bare Cu(111), reaction RuO4 → RuO3* + O* at a full inhibitor layer of 1-octanethiol (bound by OctSH → C8H17S* + ½ H2; 6.1 per nm²), less one molecule per cell,, 1.48 nm² cell, gas at 10 Pa by transition-state theory on optB88-vdW//r²SCAN+rVV10 (remark: not checked against measurements; an unconfirmed saddle; its electronic state is in doubt; with estimated vibrations) => Arrhenius activation energy of the reaction from the adsorbed state (250 °C) 0.77 eV, log10 of the rate constant of the reaction from the adsorbed state in s⁻¹ (250 °C) 5.8, log10 of the reverse rate constant in s⁻¹ (250 °C) 11.8, log10 of the forward rate per site in s⁻¹, ignoring the reverse reaction (250 °C) 4.2
bare W(110), reaction Hf(NMe2)4 → C8H23HfN4* + H* (by C-H scission; Hf(NMe2)4 = tetrakis(dimethylamido)hafnium) at a full inhibitor layer of tris(dimethylamino)(methyl)silane (bound by SiMe(NMe2)3 → SiC5H15N2* + C2H6N*; 1.3 per nm²), less one molecule per cell,, 1.48 nm² cell, gas at 10 Pa by transition-state theory on r²SCAN+rVV10 (remark: not checked against measurements; with estimated vibrations) => Arrhenius activation energy of the reaction from the adsorbed state (250 °C) 0.36 eV, log10 of the prefactor of the reaction from the adsorbed state in s⁻¹ (250 °C) 13.1, log10 of the rate constant of the reaction from the adsorbed state in s⁻¹ (250 °C) 9.6, log10 of the reverse rate constant in s⁻¹ (250 °C) 3.1, log10 of the reaction probability per collision (250 °C) 0.0